| formula | symmetry | case | method | remark | result |
|---|---|---|---|---|---|
| Zn2TiO4 | P4322 | Si substituting for Zn (6-fold site), 1 in 8 | DFT (r2SCAN) | - | total spin moment ms of the cell 2 μB; highest spin moment of any atom 0.672 μB |
| Cd2Hg5Te7 | I-4m2 | neutral Cd vacancy, 28-atom cell | DFT (LDA) | doubtful: the moment doesn't fit the electron count, so bands are partly filled on this k-mesh | total spin moment ms of the cell 0.575 μB; highest spin moment of any atom 0.114 μB |
| K2MgC2O6 | R-3m, no. 166 | neutral missing magnesium atom, 44-atom supercell | DFT (LDA) | doubtful: the moment doesn't fit the electron count, so bands are partly filled on this k-mesh | total spin moment ms of the cell 1.364 μB; highest spin moment of any atom 0.073 μB |
| Na2LiIrCl6 | R3, no. 146 | mercury at the sodium position (site 1 of 2), 1 out of 8 | DFT-PBEsol | - | total spin moment ms of the cell 1 μB; highest spin moment of any atom 0.316 μB |
| LaPtI | - | tellurium at the iodine position in a sheet, 1 out of 8 | DFT-PBEsol | doubtful: the moment doesn't fit the electron count, so bands are partly filled on this k-mesh | total spin moment ms of the cell 0.770 μB; highest spin moment of any atom 0.058 μB |
| Sc2PbZrO6 | R3 | Mg substituting for Sc (site 2 of 2), 1 in 8 | DFT-PBEsol | doubtful | total spin moment ms of the cell 0.446 μB; highest spin moment of any atom 0.028 μB |
| Al3As2Sb | P63mc | neutral Al vacancy (next to 4 As), 48-atom cell | DFT-PBEsol | doubtful: the moment doesn't fit the electron count, so bands are partly filled on this k-mesh | total spin moment ms of the cell 0.778 μB; highest spin moment of any atom 0.155 μB |
| In2Ga4PAs5 | Cm, no. 8 | neutral missing arsenic atom (site 5 of 5), 36-atom supercell | DFT (r2SCAN) | doubtful | total spin moment ms of the cell 0.445 μB; highest spin moment of any atom 0.046 μB |
| Na2PdCl6 | - | neutral Na-on-Pd antisite in a sheet, 36-atom cell | TPSS | - | total spin moment ms of the cell 3 μB; highest spin moment of any atom 0.301 μB |
| wurtzite-stannite Cu2HgSiS4 | - | rhenium at the mercury position, 1 out of 4 | PBEsol+U | - | total spin moment ms of the cell 1.065 μB; highest spin moment of any atom 0.525 μB |
| ordered CrTa0.5Nb0.5C2 | R-3m, no. 166 | tungsten at the niobium position, 1 out of 4 | DFT-PBEsol | doubtful: the cells may differ in a second way, such as a distortion that only some of them made, so their differences needn't come from the stated change | total spin moment ms of the cell 12.28 μB |
| KNaRu2O6 | C2/c | Li substituting for Na, 25% Li | SOGGA | not the ground state; doubtful: the moment doesn't fit the electron count, so bands are partly filled on this k-mesh | total spin moment ms of the cell 5.841 μB; highest spin moment of any atom 0.589 μB |
| GeSe2 | Fdd2 | Re substituting for Ge (site 1 of 2), 1 in 12 | TM | - | total spin moment ms of the cell 1 μB; highest spin moment of any atom 0.634 μB |
| ordered GaTe0.5Se0.5 | P-6m2, no. 187 | neutral missing gallium atom (next to 1 Ga and 3 Se), 32-atom supercell | HSE06+D3(BJ) | doubtful | total spin moment ms of the cell 0.500 μB; highest spin moment of any atom 0.049 μB |
| CsRb2BiF6 | R3, no. 146 | neutral hydrogen interstitial, 40-atom supercell | DFT (r2SCAN) | doubtful | total spin moment ms of the cell 0.001 μB; highest spin moment of any atom 0.000 μB |
| Pb4CdSTe4 | C2/m, no. 12 | neutral missing lead atom (next to 6 Te), 30-atom supercell | DFT (r2SCAN) | doubtful: the moment doesn't fit the electron count, so bands are partly filled on this k-mesh | total spin moment ms of the cell 1.371 μB; highest spin moment of any atom 0.107 μB |
| La2VPt3Si4 | P-4m2, no. 115 | zinc at the silicon position (site 2 of 3), 1 out of 16 | v2-sregTM | doubtful | total spin moment ms of the cell 7.287 μB |
| YCo3O6 | C2/m | Cd substituting for Co (site 1 of 2), 1 in 9 | optB88-vdW | - | total spin moment ms of the cell 1 μB; highest spin moment of any atom 0.114 μB |
| alpha-cristobalite BeF2 | P41212 | neutral F interstitial, 48-atom cell | DFT-PBEsol | - | total spin moment ms of the cell 1 μB; highest spin moment of any atom 0.309 μB |
| Cd2SnO4 | Pbam | Si substituting for Cd, 1 in 8 | DFT-PBEsol | doubtful | total spin moment ms of the cell 0.500 μB; highest spin moment of any atom 0.084 μB |
| zircon-type ScVO4 | I41/amd | Se substituting for V, 1 in 6 | mBJ | - | total spin moment ms of the cell 1 μB; highest spin moment of any atom 0.173 μB |
| Cs2TlTiCl6 | Fm-3m | Pt substituting for Ti, 1 in 4 | hybrid DFT (HSE06) | doubtful: the cell's symmetry or starting geometry may have kept it from a lower structure | total spin moment ms of the cell 2 μB; highest spin moment of any atom 0.890 μB |
| nickel tantalate (NiTa2O6) | P4_2/mnm, no. 136 | silicon at the nickel position, 1 out of 4 | DFT-PBEsol | - | total spin moment ms of the cell 4 μB; highest spin moment of any atom 1.307 μB |
| SrAlNbO5 | C2/c | Sn substituting for Al, 1 in 4 | DFT-PBEsol | - | total spin moment ms of the cell 0.925 μB; highest spin moment of any atom 0.101 μB |